Crystal, Space group, System, Functional, Binding energy (positive if they attract) (C_O(+4) + Y_Hf(-1) → C_O–Y_Hf(+3)) [eV], Binding energy (positive if they attract) (C_O(+3) + Y_Hf(-1) → C_O–Y_Hf(+2)) [eV], Binding energy (positive if they attract) (C_O(+1) + Y_Hf(-1) → C_O–Y_Hf(0)) [eV], Binding energy (positive if they attract) (C_O(-1) + Y_Hf(-1) → C_O–Y_Hf(-2)) [eV], Binding energy (positive if they attract) (C_O(-2) + Y_Hf(-1) → C_O–Y_Hf(-3)) [eV]
monoclinic HfO₂, No. 14, defect pair of substitutional Y on the Hf site and substitutional C on the O site, PBE0, 1.08, 1.09, 0.59, -0.23, -0.92